DFT results

formula & space group & case & functional & remark & result \\
\hline
La3PtSi3 & P-1 & neutral Si vacancy (next to 2 Si), 28-atom cell, from the pure elements & SG4 & doubtful: it includes the strain energy of another functional's geometry & defect formation enthalpy ΔH_f 2.6 eV \\
TiMo3S7Te & P3m1 & neutral Mo-on-S antisite (site 6 of 7), 36-atom cell & PBEsol+DMFT & - & maximum long-time d-shell magnetic moment in the paramagnetic phase 2.336 μB; maximum equal-time d-shell moment 2.773 μB \\
trigonal CrLaP₂O₈ & P3̄, No. 147 & neutral phosphorus-site vacancy, 36 atoms per supercell & GAM & - & total magnetic moment per cell 4 μB; maximum site-projected spin moment 1.638 μB \\
monoclinic NbVO₄(001) & P2/c, No. 13 & 10.0 Å thick layer & r2SCAN meta-GGA & - & ionization potential 5.0 eV \\
rhombohedral AlYCO(112̄0) & R3̄m, No. 166 & 5.2 Å thick layer & HSEsol & - & calculated smallest valence-to-conduction band gap at the same k-point 0.985 eV \\
WNi14Ga & P4/mmm & neutral Ni vacancy (site 2 of 5), 32-atom cell & HLE17 & - & electronic DOS in a window of about ±0.4 eV centered on the Fermi energy 1.047 states/eV per atom; DOS spin polarization near E_F -49.19 %; total magnetic moment per cell 8.445 μB; maximum site-projected spin moment 0.692 μB \\
WPd5Cu4 & P4/mmm & (110) surface, 5.9 Å film & PET-MAD-S 1.6 (machine-learned potential) & - & surface energy per unit area 2.0 J m⁻² \\
hexagonal WNbTiN₃ & P6̄, No. 174 & neutral titanium-site vacancy, 36 atoms per supercell & r2SCAN meta-GGA & doubtful: the average over energy may be far from the value at the Fermi level itself, and can even change the other way & electronic DOS in a window of about ±0.4 eV centered on the Fermi energy 0.156 states/eV per atom \\
K2NaGaI4 & P2/m & Se substituting for I (next to 2 Ga, 3 K and 1 Na), 6.25% Se & HSE06 hybrid DFT & doubtful: the cell's symmetry or starting geometry may have kept it from a lower structure & calculated widest gap in the density of states around E_F 2.526 eV; calculated gap between the highest occupied and lowest unoccupied levels 0.574 eV; maximum site-projected spin moment 0.223 μB \\
rhombohedral AgAuPdLa(112̄0) & R3m, No. 160 & 6.9 Å thick layer & HSE06 hybrid DFT & - & electronic DOS in a window of about ±0.2 eV centered on the Fermi energy 0.406 states/eV per atom \\
PtSnSe & Pca21 & (100) surface, 6.3 Å film & HSE06 hybrid DFT & - & ionization potential 4.7 eV \\
tetragonal ordered Ga₀.₅Al₀.₅As₀.₅Sb₀.₅ & P4̄m2, No. 115 & neutral arsenic-on-gallium antisite, 32-site supercell, all Δμ = 0 relative to the elemental phases & BEEF-vdW & doubtful: it includes the strain energy of another functional's geometry & defect formation enthalpy ΔH_f 1.7 eV \\